| Crystal | Space group | Functional | Remark | ΔH$_{mix}$ relative to Mg$_{2}$ZnO$_{3}$ (P-3m1) and Cd$_{2}$ZnO$_{3}$ (P-3m1) [meV atom⁻¹] |
|---|---|---|---|---|
| MgCdZnO$_{3}$ | P3m1 | MACE-MPA-0 (machine-learned potential) | doubtful: the cell and its end members may not have kept one structure | 21.34 |